Calculated properties

Within evGW0@r2SCAN, BeAs2 (space group C2/c, no. 15) is found to have a calculated largest eigenvalue gap in the neighborhood of the Fermi level of 1.067 eV and a calculated E_LUMO − E_HOMO of 1.067 eV.
Hf2YBa3O9 (space group P-3m1, no. 164) was studied in MVS, where its density of electronic states g(E) within roughly 0.4 eV on either side of the Fermi level equals 0.640 states/eV per atom.
Within r2SCAN+D3(BJ), the (010) surface of Ga2Si2O7 (space group P21/c) (4.7 Å film) is found to have an electron affinity (EA) of 4.56 eV.
Within rMS-RPBEl, LuPtAl (space group Pnma) is found to have a density of electronic states g(E) within roughly 0.4 eV on either side of the Fermi level of 0.466 states/eV per atom.
Within DFT-PBEsol, a neutral ruthenium antisite on the plutonium site in Ru2Pu (space group Fd-3m, no. 227) (24-atom cell) (remark: doubtful) is found to have a density of electronic states g(E) within roughly 0.4 eV on either side of the Fermi level of 2.154 states/eV per atom, a spin polarisation in the vicinity of the Fermi level of 51.84 %, a net magnetic moment of the simulation cell (spin only) of 26.23 μB and a maximum spin magnetic moment on a single atom of 4.483 μB.
Within DFT (LDA), Co6VGe6 (space group P6/mmm, no. 191) is found to have a net magnetic moment μ of 0.04 Bohr magnetons per atom.
Within SevenNet-l3i5 (machine-learned potential), a (11-20)-oriented surface of CoFe7 (space group P-6m2, no. 187) (6.1 Å film) is found to have a surface formation energy of 2.27 J m-2.
A (010)-oriented surface of SnCuSbSe3 (space group P21/m, no. 11) (10.0 Å film) was studied in DFT-HSE06, where its calculated energy band gap equals 0.93 eV.
A (100)-oriented surface of Al3Cu4Ir3 (space group P2/m, no. 10) (5.6 Å film) was studied in PET-OMat-S (machine-learned potential), where its surface formation energy equals 1.79 J m-2.
Within PBEsol+DMFT, a silver-for-nickel substitution in Al2NiCoIr2Zr2 (space group P-4m2, no. 115) (1 in 4) is found to have a largest paramagnetic-state d-shell local moment at long times of 0.823 μB and a largest instantaneous d-electron local moment of 1.558 μB.
A (010)-oriented surface of GaScY2N4 (space group C2/m, no. 12) (8.1 Å film) was studied in r2SCAN+D3(BJ), where its ionization energy equals 3.55 eV.
The (10-10) surface of Sc4Rh2CoPd (space group R-3m) (6.5 Å film) was studied in DFT-HSE06, where its work function equals 3.28 eV.
Ta2S3 (space group P21/m, no. 11) was studied in DFT-r2SCAN, where its formation enthalpy equals -1.17 eV per atom.
Within BLYP, a (10-10)-oriented surface of Al4PdIr2La (space group R-3m, no. 166) (3.7 Å film) (remark: doubtful) is found to have a density of electronic states g(E) within roughly 0.2 eV on either side of the Fermi level of 0.567 states/eV per atom.
Within DFT-r2SCAN, Li substituting for Pd (next to 2 Cu, 3 In and 7 Pd) in Pd4CuIn (space group C2/m) (1 in 24) is found to have a lattice parameter along the a axis of 8.845 Å, a lattice parameter b of 3.812 Å, a unit-cell edge length c of 5.663 Å, an average distance from the impurity site to the 12 nearest atoms of 2.769 Å and a change in cell volume per atom of -0.314 %.
Within MS0, a (10-10)-oriented surface of Al3RhNb2 (space group P63/mmc, no. 194) (13.5 Å film) is found to have a calculated energy band gap of 0.00 eV.
A (110)-cut slab of RuV (about 13 Å thick) was studied in DFT-HSE06, where its calculated energy band gap equals 0.00 eV.
Within DFT-r2SCAN, a neutral missing manganese atom in MnRbSe2 (space group I-4m2, no. 119) (36-atom cell, from the pure elements) is found to have an energy of formation of 3.59 eV.
Within DFT-r2SCAN, an atomically thin sheet of Bi2ScSbSe6 (remark: doubtful) is found to have an electron affinity (EA) of 4.79 eV.
NiPdCo2 (space group P-6m2, no. 187) was studied in PET-OMat-S (machine-learned potential), where its bulk modulus B equals 183 GPa.
Within TM, a neutral Au vacancy in MgYAu2 (space group P4/mmm) (32-atom cell, from the pure elements) is found to have an energy of formation of 1.64 eV.
Fe2CuS3 (space group Pnma, no. 62) was studied in DFT-PBEsol, where its density of electronic states g(E) within roughly 0.4 eV on either side of the Fermi level equals 0.691 states/eV per atom.
An aluminum-for-indium substitution (site 2 of 2) in GaIn3As2Sb2 (space group Pmm2, no. 25) (1 in 12) was studied in DFT-PBEsol, where its substitution energy equals -0.25 eV.
AlPt2MgBa (space group I-4m2, no. 119) was studied in DFT-PBEsol, where its formation enthalpy equals -0.79 eV per atom.